| crystal | system | theory | remark | initial-state O 1s binding energy relative to the average for oxygen in the defect-free film [eV] | initial-state ΔBE(O 1s) vs. the same atom without the defect [eV] |
|---|---|---|---|---|---|
| amorphous InGaZnO4 | O atom (bonded to 2 Ga and 1 Zn; 2.60 Å from the defect) at an O vacancy (charge +2; the missing O was bonded to 3 In and 1 Ga; nearest metals In at 2.1 Å, Ga at 2.3 Å, In at 2.5 Å, In at 3.0 Å and Ga at 3.3 Å) | r2SCAN meta-GGA | not checked against measurements; a learned potential made the glass; includes a lasting rearrangement of the glass; without the cell's charged background, about 0.2 eV higher per unit of positive charge; with the core hole its sign may differ | -0.10 | 0.23 |